Computed values

Within r²SCAN+rVV10, the reaction Al* + F* + Hhfac(g) → Al(hfac)* + HF(g) at a top Al atom (originally bonded to 3 O and 3 F) on fluorinated (0001)-oriented alpha-phase Al2O3, fluorine areal density 15.3×10¹⁴ cm⁻² (in-plane supercell area: 1.37 nm2) (remark: not checked against measurements; a state may be metastable) is found to have a reaction energy of ligand uptake of 1.67 eV.
Within ωB97M-V//r²SCAN+rVV10, the reaction Hf(hfac)2* + F* + Hhfac(g) → Hf(hfac)3* + HF(g) at a top Hf atom (originally bonded to already come out onto the surface, 6.3 Å from its site, and has 6 F) on fluorine-terminated m-HfO2(-111) with a F surface density of 18.3 nm⁻² (rebuilt surface geometry, in-plane cell area 1.31 nm²) (remark: not checked against measurements; crowded by its periodic images; the surface has many rebuilt forms, and lower ones may exist; the surface is metastable, as it has a lower form) is found to have a reaction energy of ligand uptake of 0.28 eV.
The reaction InCl3(CH3CN)* + CH3CN(g) → InCl3(CH3CN)2* at a top In atom (originally bonded to 5 O) on clean bixbyite In2O3(111) (in-plane supercell area: 1.78 nm2) was studied in HSE06-D3(BJ)//r²SCAN+rVV10 (remark: not checked against measurements; a state may be metastable), where its reaction energy of ligand uptake equals -0.93 eV.
Within ωB97M-V//r²SCAN+rVV10, the reaction Cd(CH3)* + F* + CH4(g) → Cd(CH3)2* + HF(g) at a top Cd atom (originally bonded to 7 F) on CdF2(111) (1.50 nm² cell) (remark: not checked against measurements; a state may be metastable) is found to have a reaction energy of ligand uptake of 2.97 eV.
The reaction Hf(CH3COO)2* + F* + CH3COOH(g) → Hf(CH3COO)3* + HF(g) at a top Hf atom (originally bonded to already come out onto the surface, 6.3 Å from its site, and has 6 F) on fluorinated monoclinic HfO2(-111), with 18.3 F per nm² (in a rebuilt form of the surface, 1.31 nm² cell) was studied in HSE06-D3(BJ)//r²SCAN+rVV10 (remark: not checked against measurements; crowded by its periodic images; includes a rearrangement of the surface; the surface has many rebuilt forms, and lower ones may exist; the surface is metastable, as it has a lower form), where its reaction energy of ligand uptake equals -0.50 eV.
Within HSE06-D3(BJ)//r²SCAN+rVV10, the reaction Al* + F* + HCl(g) → AlCl* + HF(g) at a top Al atom (originally bonded to 5 F) on α-AlF3(01-12) at its fivefold site (1.92 nm² cell) (remark: not checked against measurements; a state may be metastable) is found to have a reaction energy of ligand uptake of 0.90 eV.
Within r²SCAN+rVV10, the reaction La(acac)* + F* + Sn(acac)2(g) → La(acac)2* + SnF(acac)(g) at a top La atom (originally bonded to 9 F) on (0001)-oriented LaF3 surface (in-plane supercell area: 1.33 nm2) (remark: not checked against measurements; a state may be metastable) is found to have a reaction energy of ligand uptake of -0.12 eV.
The reaction Hf(acac)* + F* + Hacac(g) → Hf(acac)2* + HF(g) at the added Hf atom (originally bonded to 6 F) on HfF4(100) slab with one more HfF4 unit (in-plane supercell area: 1.52 nm2) was studied in rev-vdW-DF2//r²SCAN+rVV10 (remark: not checked against measurements), where its reaction energy of ligand uptake equals -0.39 eV.
Within ωB97M-V//r²SCAN+rVV10, the reaction Al* + F* + HI(g) → AlI* + HF(g) at a top Al atom (originally bonded to 4 F and 2 O) on non-crystalline AlOF (rebuilt surface geometry, in-plane cell area 1.39 nm²) (remark: not checked against measurements; one site of one small amorphous model) is found to have a reaction energy of ligand uptake of 0.25 eV.
The reaction Ga(acac)* + F* + Hacac(g) → Ga(acac)2* + HF(g) at the added Ga atom (originally bonded to 6 F) on GaF3(01-12) with one added GaF3 unit (2.01 nm² cell) was studied in rev-vdW-DF2//r²SCAN+rVV10 (remark: not checked against measurements; a state may be metastable), where its reaction energy of ligand uptake equals -0.83 eV.
The reaction Hf* + NH3(g) → Hf(NH3)* at a top Hf atom (originally bonded to 6 F) on (100)-oriented HfF4 surface (in-plane supercell area: 1.52 nm2) was studied in ωB97M-V//r²SCAN+rVV10 (remark: not checked against measurements), where its reaction energy of ligand uptake equals -1.73 eV.
The reaction In(CH3)2* + F* + CH4(g) → In(CH3)3* + HF(g) at a top In atom (originally bonded to 6 F) on (01-12)-oriented InF3 surface (in-plane supercell area: 1.17 nm2) was studied in ωB97M-V//r²SCAN+rVV10 (remark: not checked against measurements; a state may be metastable), where its reaction energy of ligand uptake equals 2.20 eV.
The reaction Sc(OCH3)2* + F* + Si(CH3)3(OCH3)(g) → Sc(OCH3)3* + SiF(CH3)3(g) at a top Sc atom (originally bonded to 5 F) on fivefold-coordinated site on ScF3(100) (in-plane supercell area: 1.62 nm2) was studied in ωB97M-V//r²SCAN+rVV10 (remark: not checked against measurements; a state may be metastable), where its reaction energy of ligand uptake equals 0.23 eV.
The reaction Zr(C2H5)2* + F* + C2H6(g) → Zr(C2H5)3* + HF(g) at the added Zr atom (originally bonded to 6 F) on β-ZrF4(100) with one added ZrF4 unit (1.54 nm² cell) was studied in r²SCAN+rVV10 (remark: not checked against measurements), where its reaction energy of ligand uptake equals 3.33 eV.
Within rev-vdW-DF2//r²SCAN+rVV10, the reaction Y* + Hhfac(g) → Y(hfac)* + H* (on O) at a top Y atom (originally bonded to 5 O) on clean bixbyite Y2O3(111) (in-plane supercell area: 1.94 nm2) (remark: not checked against measurements; a state may be metastable) is found to have a reaction energy of ligand uptake of -3.17 eV.
The reaction Sn(acac)3* + F* + Sn(acac)2(g) → Sn(acac)4* + SnF(acac)(g) at a top Sn atom (originally bonded to 5 O and 1 F) on fluorinated rutile SnO2(110) slab with 9.3 surface F per nm² (in-plane supercell area: 1.29 nm2) was studied in RPBE//r²SCAN+rVV10 (remark: not checked against measurements; a state may be metastable; crowded by its periodic images; sensitive to the slab's thickness), where its reaction energy of ligand uptake equals -0.51 eV.